First-principles data

At the r²SCAN with spin–orbit coupling level, mobile holes (h⁺) in rhombohedral ordered Sr0.5Ca0.5O [No. 166] shows a Seebeck coefficient at 300 K and a carrier concentration of 1e+18 cm⁻³ of 661 μV K⁻¹, a Seebeck coefficient at 300 K and a carrier concentration of 1e+19 cm⁻³ of 464 μV K⁻¹, a Seebeck coefficient at 300 K and a carrier concentration of 1e+20 cm⁻³ of 276 μV K⁻¹ and a Seebeck coefficient at 300 K and a carrier concentration of 1e+21 cm⁻³ of 124 μV K⁻¹.